DFT results

According to GGA-PBEsol, the (10-11) surface of Ni2AuSn2Sb2 in R-3m (11.0 Å film) has a work function of 4.3 eV. According to r2SCAN+D3(BJ), a free-standing 2D crystal of NbNiTe5 (niobium nickel telluride) in Cmcm (N = 2 layers) has a work function of 4.9 eV. According to HSE, a (110)-oriented intermetallic Mg5In4Al surface in P4/mmm (8.9-Å-thick slab) has a work function of 3.9 eV. According to HSE, a (110)-oriented intermetallic YAg8 surface in I4/mmm (12.4-Å-thick slab) has a work function of 4.0 eV. According to v2-sregTM, the (010) surface of Ti3V2C5 in C2/m (6.3 Å film) has a work function of 4.1 eV. At the r²SCAN level, the (110) surface of HfZr3Pd2 in P4mm (7.0 Å film) shows a work function of 3.8 eV. At the LDA level, a film, in (100) orientation, of MoAlSb (molybdenum aluminum antimonide) (~9 Å thick, outermost Al replaced by Tl) shows a work function of 4.1 eV. According to GGA-PBEsol, a (100)-oriented ThCr2Si2-type Co2NdP2 surface (7.6-Å-thick slab) has a work function of 3.9 eV. According to HSE12s, a (001)-oriented TiSi2-type Al2Ru surface (8.8-Å-thick slab) (remark: doubtful) has a work function of 4.4 eV. At the HSEsol level, a (110)-oriented intermetallic CuAuSn surface in F-43m (6.4-Å-thick slab) (remark: doubtful) shows a work function of 4.5 eV. At the r²SCAN level, a (110)-oriented intermetallic Ta4Ru3Al surface in P4/mmm (8.5-Å-thick slab) shows a work function of 4.5 eV. According to r²SCAN, a (110)-oriented intermetallic Nb5W4Mo surface in P4/mmm (9.1-Å-thick slab) has a work function of 4.6 eV. According to r²SCAN, a (10-10)-oriented intermetallic Mg3RhPt2In3 surface in P-62m (20.0-Å-thick slab) has a work function of 4.2 eV. According to LDA, a (110)-oriented intermetallic TaPd surface in P4/mmm (3.9-Å-thick slab) has a work function of 4.5 eV. At the rVV10 level, a free-standing 2D crystal of PtTa2S6 (platinum tantalum sulfide) in C2/m (thickness 1 layer) shows a work function of 5.7 eV. At the TM level, a (010)-oriented intermetallic CrIrNi surface in P21/m (10.4-Å-thick slab) shows a work function of 5.3 eV.